Calculated properties

With optB88-vdW//rev-vdW-DF2, we obtain for SiH3Cl* dissociation to SiH2Cl* and H* on the Co/Si-terminated CoSi(100) surface at a preadsorbed PF3 coverage of 4.3 nm⁻² (1.17 nm² surface supercell) (remark: not checked against measurements; it may split as it lands) a reaction energy (each species adsorbed separately) of -0.07 eV.

Calculations on the reaction O-H* + O-B(NMe2)2* → (O)2B(NMe2)* + HNMe2 (later ligand exchange; following O-H* + B(NMe2)3 → O-B(NMe2)2* + HNMe2; the grafted B is bonded to one O of the surface) on a-SiO2 slab with a surface OH concentration of 4.1 per nm² (1.45 nm² surface cell) with r2SCAN+rVV10 (remark: not checked against measurements; one patch of a glass that a learned potential made) yield a reaction energy (to the separated products) of 0.27 eV, a reaction energy (to the separated products, at the best site found) of 0.18 eV, a reaction energy (to the adsorbed products, before desorption) of -0.30 eV and a desorption energy of the gaseous product of 0.57 eV.

With r2SCAN+rVV10//rev-vdW-DF2, we obtain for the reaction Al(C2H5)Cl2* → AlCl2* + C2H5* on Al-terminated D023-ZrAl3(110) (remark: this method puts whole depositions too far uphill) a reaction energy (each species adsorbed separately) of 0.37 eV.

Calculations on the reaction C=C + HCl → C(Cl)-CH of one molecule with one C=C bond in hydrogenated amorphous carbon (a-C:H) with 36% H (modelled as C96H54) (at one 1.32 Å bond picked as typical, with the attacked C bonded to 3 C, and the double bond's other C to 1 H and 2 C at angles of 117° and 122° to the bond) with r2SCAN on r2SCAN+rVV10 geometries (remark: the same calculation in r2SCAN+rVV10 missed its lab check on reaction energies; the glass is a bond-switching model) yield a reaction energy (from the free gas and the empty glass, negative if favourable) of 0.87 eV.

Calculations on the decomposition of surface-bound CH3O to surface-bound CH3 and oxygen adatom on Ir(100) with rev-vdW-DF2 (remark: not checked against measurements) yield a reaction energy (each species adsorbed separately) of -0.19 eV.

With optB88-vdW//rev-vdW-DF2, we obtain for the reaction AlH2* + CuCl* → AlH2Cl* + Cu* on Al/Cu-terminated η2-CuAl(001) (axes b < c < a) (remark: this method puts whole depositions too far uphill) a reaction energy (each species adsorbed separately) of 0.15 eV.

With ωB97M-V//r2SCAN+rVV10, we obtain for the reaction O-H* + Cu(hfac)(vtms) → O-Cu(vtms)* + Hhfac (first ligand exchange; vtms = vinyltrimethylsilane) on hydroxylated HfO2 (monoclinic) (-111), 2.3 terminal + 2.3 bridging OH/nm^2 (surface cell area 1.31 nm²) (remark: not checked against measurements) a reaction energy (from the separated reactants to the separated products) of 0.67 eV, a reaction energy (from the separated reactants to the separated products, at the best site found) of -0.19 eV, a reaction energy (from the separated reactants to the adsorbed products, before desorption) of -0.23 eV and a desorption energy of the gaseous product of 0.90 eV.

Calculations on HCOOH(ads) → COOH(ads) + H(ads) on Mo(110) at a CH2CHCHCH2 precoverage of 1.8 nm⁻² (1.12 nm² surface supercell) with optB88-vdW//rev-vdW-DF2 (remark: not checked against measurements; the layer has a lower arrangement that the search missed) yield a reaction energy (each species adsorbed separately) of -0.57 eV.